DFT results

C₇H₁₂AlBCl₆N₂ (P2₁, monoclinic) | r2SCAN+rVV10 | electrons per atom (filled shells, B 2p): 1.5 | band centre from the valence band top (filled shells, B 2p): -4.69 eV | electrons per atom (filled shells, C 2p): 2.9 | band centre from the valence band top (filled shells, C 2p): -4.79 eV | electrons per atom (filled shells, Cl 3p): 5.4 | band centre from the valence band top (filled shells, Cl 3p): -2.14 eV
SrRuGe₃ (I4mm, tetragonal) | r2SCAN | states at the Fermi level per eV per atom of its element (Sr 4d): 0.40 | states at the Fermi level per eV per atom of its element (Ru 4d): 0.90 | states at the Fermi level per eV per atom of its element (Ge 4s): 0.056 | states at the Fermi level per eV per atom of its element (Ge 4p): 0.36
Ba₄ZnNb₃O₁₂ (Im3̄m, cubic) | r2SCAN | interband ε2 (3 eV): 0.10 | interband ε2 (5 eV): 5.0
EuAl₂Si₂ (P3̄m1, trigonal) | r2SCAN | bulk modulus: 65 GPa